First-principles data

monoclinic HfO2 (P21/c), Lu on Hf's site next to Lu on Hf's site, net spin 0 μB at charge 0 and 1 μB at charge -1, in a metastable form at charge -1 / DFT (r2SCAN) (remark: one charge is never the lowest (negative U); the carrier changes its orbital on the way; one vibration describes it poorly; from an extrapolated curve; such barriers missed their lab check, and real ones can be far lower) / classical capture barrier from the configuration-coordinate curves (electron capture at charge 0) 0.00 eV / Marcus capture barrier (electron capture at charge 0) 0.00 eV
Li/P co-doped zinc-blende GaN (4.17% Li and 4.17% P, as fractions of cation sites), fully relaxed, single Ga44Li2P2N48 SQS / r2SCAN+rVV10 / effective coordination number of N 3.8 / mean bond length of N 1.916 Å
monoclinic zirconia, C_O-Hf_Zr associate, charge -1, spin 1/2, on the O site with 4 Zr at a mean 2.21 Å, about C1 symmetry, nucleus: O with 1 Hf at 2.15 Å and 3 Zr at 2.19 to 2.26 Å, 2.69 Å from the atom with the most spin / hybrid DFT (HSE06) (remark: this charge is never the stable one) / net p spin on the atom (in its PAW sphere) 0.021 electrons
single Au adatom on monolayer h-BN under 3% of biaxial tension / DFT (PBEsol) (remark: the same calculation in r2SCAN+rVV10 missed its lab check on metal adatoms) / adsorption energy from the free atom (negative if bound) -0.484 eV
SiHCl2 adsorbed on Si-terminated IrSi(011) (axes b < a < c) precovered with 4.4 PF3 per nm², slab area 1.57 × 10⁻¹⁴ cm² per cell / RPBE//rev-vdW-DF2 (remark: the same calculation in rev-vdW-DF2 missed its lab check on clean surfaces) / formation energy (against HCl(g), SiH4(g) and H2(g)) -0.11 eV
first transition state in the aqueous cleavage of the Hf-O bond of Hf(OSiH3)2(OH)-OSiH3 (a cluster model of a silicate of Hf) by F⁻, 3 further explicit waters, etchant at 1 mol/L, a path on which the metal first binds the new group; at this point: Hf-F forms / B3LYP-D4/C-PCM / Hf-O distance (bond to the leaving group) 2.040 Å / magnitude of the imaginary frequency 112 cm-1 / Hf-F distance (forming bond) 2.728 Å / angle between the forming bond and the bond to the leaving group 136 degrees
amorphous InGaZnO_x (In/Ga/Zn molar ratio 3/2/1), In atom (with a share of the trapped electrons; neighbours O at 2.15, 2.21 and 2.22 Å; nearest metal Ga at 2.69 Å; 3.52 Å from the defect) at interstitial H (charge -1; as a hydroxyl; nearest metals Ga at 2.6 Å, Ga at 2.6 Å, In at 2.6 Å, Ga at 2.6 Å and In at 2.7 Å) / HSE06 on r2SCAN geometries (remark: such values missed their lab check, which had only other elements; a learned potential made the glass; it may ionize in a larger cell; metals trap two of the electrons, and in HSE06 such forms are almost never as stable as charge +1) / quadrupole coupling C_Q of ¹¹⁵In -220 MHz / field-gradient asymmetry η 0.59
Ge(111):H (one H per top Ge atom) after 7.2 nm⁻² of the H is displaced by F, reaction H(surface) + 1/2 F2(g) → F(surface) + 1/2 H2(g), periodic surface cell, 1.25 nm² in area / RPBE//r2SCAN+rVV10 (remark: r2SCAN+rVV10 missed its lab check on metals) / mean reaction energy (from zero up to this coverage) -2.88 eV
amorphous InGaZnO_x (In/Ga/Zn molar ratio 4/1/1), In atom (bonded to 5 O; 3.10 Å from the defect) at interstitial H (charge -1; as a hydroxyl; nearest metals Zn at 2.4 Å, In at 2.7 Å, In at 3.1 Å, Ga at 3.1 Å and Ga at 3.2 Å) / LAK on r2SCAN geometries (remark: such values missed their lab check, which had only other elements; a learned potential made the glass; it may ionize in a larger cell; metals trap two of the electrons, and in HSE06 such forms are almost never as stable as charge +1; includes a lasting rearrangement of the glass) / quadrupole coupling C_Q of ¹¹⁵In -85 MHz
amorphous In-Zn-O with In:Zn = 2:1, In atom (bonded to 6 O; 2.83 Å from the defect) at interstitial H (charge -1; as a hydroxyl; nearest metals In at 2.4 Å, In at 2.5 Å, Zn at 2.6 Å, In at 2.7 Å and In at 2.8 Å) / LAK on r2SCAN geometries (remark: such values missed their lab check, which had only other elements; a learned potential made the glass; it may ionize in a larger cell; metals trap two of the electrons, and in HSE06 such forms are almost never as stable as charge +1; includes a lasting rearrangement of the glass) / quadrupole coupling C_Q of ¹¹⁵In 159 MHz
HfZrO4 (Pc), F on O's site next to Ta on Hf's site, polar orthorhombic phase, Hf and Zr in alternate (001) planes, charge -2, on the O site with 2 Hf at 2.13 to 2.25 Å and 2 Zr at 2.13 to 2.26 Å, atom: Ta with 6 O at 2.02 to 2.60 Å and 1 Zr at 2.93 Å, part of the defect / PBEsol ΔSCF on r2SCAN geometries (remark: such values missed their lab check, which had only other elements; the frozen core may make Ta's shifts 10 to 20% too large) / core-level Ta 4f binding-energy shift (relative to Ta on Hf's site at charge +1) -3.12 eV
amorphous In-Ga oxide (In:Ga = 2:1), In atom (bonded to 6 O at 2.05 to 2.32 Å), defect-free, quenched sample 5 / r2SCAN with semicore states (remark: such values missed their lab check, which had only other elements; a learned potential made the glass) / quadrupole coupling C_Q of ¹¹⁵In -277 MHz
amorphous InGaZnO_x (In/Ga/Zn molar ratio 3/1/2), H on metal at an O vacancy holding one H (charge -1; with two electrons trapped on metals) / LAK on r2SCAN geometries (remark: such values missed their lab check, which had only other elements; a learned potential made the glass; most sites may ionize in a larger cell; some sites aren't minima in HSE06; some sites include a lasting rearrangement of the glass; most sites are probably less stable than at charge +1) / size of the quadrupole coupling C_Q of ²H (mean over 22 sites) 0.059 MHz / size of the quadrupole coupling C_Q of ²H (lowest of 22 sites) 0.038 MHz / size of the quadrupole coupling C_Q of ²H (highest of 22 sites) 0.091 MHz / scatter (1σ) of the size of the quadrupole coupling C_Q of ²H (over 22 sites) 0.016 MHz / size of the quadrupole coupling C_Q of ²H (mean over the 5 sites where it's bonded to 2 In) 0.055 MHz / size of the quadrupole coupling C_Q of ²H (mean over the 6 sites where it's bonded to 1 In and 1 Zn) 0.062 MHz
AFE Pbca HfO2 containing substitutional N (3.12% of anion sites) and compensating O vacancies (1.56% of O sites), Hf32O61N2 cell, energetically most favorable orientation of this phase when held to the polar phase's (111) plane at +2% equibiaxial strain / HSE06 on r2SCAN+rVV10 geometries (remark: not checked against measurements) / calculated band gap (counting any defect levels) 4.84 eV
BeSe (F-43m), in tension along [111], other stresses relaxed / DFT (r2SCAN) / volume change (at 13.8% tensile strain) 10.8 % / volume change (at 15% tensile strain) 12.0 %
SiO2 (amorphous, surface OH: 4.1 nm⁻²), band of the scissor of CH2 bonded to C and N (mixed with the antisymmetric deformation of CH3 bonded to C; one mode per cell) at the reacting site after the step O-H* + SiMe3(NEt2) → O-SiMe2(NEt2)* + CH4, computational cell 1.5 nm² in area / DFT (PBEsol) (remark: not checked against measurements; one small patch, and a learned potential made the glass; the product may have lower forms; rough, from few k-points) / infrared intensity (per cell, summed over both in-plane directions) 10 km/mol
SiO2 on Si0.75Ge0.25(001) strained to Si, Si atom (bonded to 3 O at 1.61 to 1.65 Å and 1 Si at 2.52 Å; 1.3 Å from the defect's centre; 5.6 Å into the amorphous SiO2 from the other interface) at an O vacancy (charge 0; 5.6 Å into the amorphous SiO2 from the interface) in a stack / PBEsol ΔSCF on HSE06 geometries (remark: atoms' shifts narrowly missed their lab check; one small model of the interface; the alloy is an ordered stand-in; the frozen core made Si's shifts 12% too large in test molecules; includes this model's interface dipole) / core-level Si 2p binding-energy shift (relative to the mean line inside the Si0.75Ge0.25 without the defect) 3.40 eV / initial-state part of the Si 2p shift (relative to the mean line inside the Si0.75Ge0.25 without the defect) 1.61 eV / final-state (screening) part of the Si 2p shift (relative to the mean line inside the Si0.75Ge0.25 without the defect) 1.79 eV
diffusion of the pair of substitutional W and a vacancy on Al sites along the (112)[1-10] symmetric tilt grain boundary in θ-CuAl2 / DFT (r2SCAN) (remark: not checked against measurements; the defect's lowest form includes an antisite, and might come apart; a path might leave an antisite behind; may depend on the cell's width; a lower path may exist) / migration barrier (along [1-10]) 2.37 eV / migration barrier (along [11-1]) 2.37 eV / migration barrier in the easiest direction minus the bulk's 1.05 eV / migration barrier in the easiest direction minus the bulk's, plus the segregation energy -0.20 eV
an O dangling bond (backed by two Al) near the interface of amorphous Al2O3 on monolayer MoS2, 1.7 Å into the amorphous Al2O3 from interface 1, total charge 0, reaction: O-H + H′2 → O-H′ + HH′ / r2SCAN+rVV10 (remark: one path at one site in one model; an end point may not be fully relaxed; more than one step, with one saddle converged; the path dips below its start; only H's modes are counted; not checked against measurements) / zero-point correction to the forward barrier (with hydrogen) -0.099 eV / zero-point correction to the forward barrier (with deuterium) -0.070 eV / zero-point correction to the reverse barrier (with hydrogen) -0.070 eV / zero-point correction to the reverse barrier (with deuterium) -0.050 eV / zero-point correction to the reaction energy (with hydrogen) -0.029 eV / zero-point correction to the reaction energy (with deuterium) -0.020 eV
the reaction Pt(acac)2(g) + 8 O2(g) → Pt(s) + 10 CO2(g) + 7 H2(g), acac: acetylacetonate / CCSD(T) with measured sublimation enthalpies / reaction enthalpy at 298 K -34.25 eV
SiBr(a) + H(a) → HBr(a) + Si(a) on W(110) / optB88-vdW//rev-vdW-DF2 (remark: the same calculation in rev-vdW-DF2 missed its lab check; only an estimate, as no saddle converged) / activation barrier from the separately adsorbed reactants 2.26 eV
the first intermediate in the aqueous cleavage of the Si-As bond of SiH2(OH)-AsH2 (a cluster model of arsenic-doped silicon) by water (helped by NH3), 3 further explicit waters, etchant at 1 mol/L, associative path; at this point: adduct / ωB97M-V/SMD//B3LYP-D4 / Si-As Wiberg bond order (bond to the leaving group) 0.55 / intrinsic atomic orbital charge on the central Si 1.17 e / intrinsic atomic orbital charge on the leaving As -0.45 e
amorphous In-Zn-O with In:Zn = 1:2, O atom (neighbours In at 2.08 Å (which has 5 O), In at 2.15 Å (6 O), In at 2.16 Å (6 O); 2.51 Å from the defect) at interstitial H (charge -1; as H on metal; nearest metals In at 1.9 Å, Zn at 2.0 Å, In at 2.2 Å, In at 3.2 Å and In at 3.2 Å) / LAK on r2SCAN geometries (remark: such values missed their lab check; a learned potential made the glass; usually not the lowest form at this charge) / quadrupole coupling C_Q of ¹⁷O 5.31 MHz / field-gradient asymmetry η 0.45
zinc-blende ZnS, point defect Na_Zn / r2SCAN with HSE06 band edges (remark: a further charge may be stable; this method missed its lab check) / highest stable charge 0.00 e / lowest stable charge -1 e
V_O–H complex near the m-HfO2(001)/a-SiO2 interface, located in the monoclinic-phase HfO2, 0.7 Å off interface #1 / HISS (remark: one site in one model; not checked against measurements) / binding energy (positive if bound) relative to a free H atom (charge +1 before and after) 3.78 eV
corundum (alumina), Ge_Al-La_Al associate, charge 0, spin 1/2, about C1 symmetry, nucleus: La with 9 O at 2.14 to 2.88 Å, part of the defect, 3.31 Å from the atom with the most spin / r2SCAN on HSE06 geometries (remark: this charge is never the stable one) / net spin on the atom (in its Voronoi cell) 0.001 electrons
beta-silicon nitride, Hf_Si-P_Si associate, lowest-energy configuration for each charge state / hybrid DFT (HSE06) (remark: not checked against measurements) / lowest principal value of the elastic dipole (positive if it expands the crystal) (charge +1, Fermi level at the valence band top) 6.8 eV / middle principal value of the elastic dipole (positive if it expands the crystal) (charge +1, Fermi level at the valence band top) 16.2 eV / highest principal value of the elastic dipole (positive if it expands the crystal) (charge +1, Fermi level at the valence band top) 19.6 eV
triclinic ordered GeSe0.25S0.75 (P-1), point defect Bi_Se, alloy with an ordered atomic arrangement / DD-RSH-CAM (remark: this method missed its lab check) / highest stable charge 1 e / lowest stable charge -1 e
Hf0.5Zr0.5O2 in the centrosymmetric orthorhombic Pbcn structure with aluminum substituting for 6.25% of the cations and chlorine for 3.12% of the anions, fully relaxed, single Hf15Zr15Al2O62Cl2 SQS / r2SCAN+rVV10 (remark: not checked against measurements) / shortest edge of the pseudocubic cell 4.997 Å / middle edge of the pseudocubic cell 5.161 Å / longest edge of the pseudocubic cell 5.596 Å
heavily doped Si (Fd-3m) with S substituting for 1.56% of the host atoms (7.7×10²⁰ cm⁻³), ordered array of charge-neutral dopants, undoped r2SCAN cell parameters, dopant point group -43m / DFT (r2SCAN) (remark: not checked against measurements) / mean nearest-neighbor distance of S 2.455 Å / displacement of S from the lattice site 0.00 Å / mean nearest-neighbor distance of the replaced atom in the undoped host 2.357 Å
a Ge vacancy near the interface of Al2O3 on Ge(001), 7.6 Å into the Ge from interface 1, the upper (001) face of Ge against Al2O3, at a site bonded to 4 Ge / hybrid DFT (HSE06) (remark: one site in one model) / net spin moment (charge state -2) 0.00 μB / shortest distance across the vacancy, Ge-Ge (charge state -2) 3.09 Å
scission of surface-bound Mo(C6H6)2 into surface-bound Mo(C6H6) and C6H6 on Mo(110) predosed with O to 11.4 atoms/nm², slab area 1.75 × 10⁻¹⁴ cm² per cell / harmonic transition-state theory on RPBE//rev-vdW-DF2 (remark: includes a transfer of charge that depends on the cell, and is probably overstated; the layer has a lower arrangement that the search missed; the path may rise further; only an estimate, as no saddle converged) / log10 of the forward rate constant in s⁻¹ (200 °C) -0.5 / log10 of the forward rate constant in s⁻¹ (300 °C) 1.7 / log10 of the forward rate constant in s⁻¹ (400 °C) 3.3